Q: What does DFT (r2SCAN) give for V2Re (P-3m1)?
A: The density is 11.73 g cm⁻³, the mean nearest-neighbor separation is 2.583 Å, the lattice parameter a is 4.208 Å, the unit cell dimension c is 2.661 Å and the ⟨d$_{NN}$⟩ (Re site, 8-fold coordination) is 2.602 Å.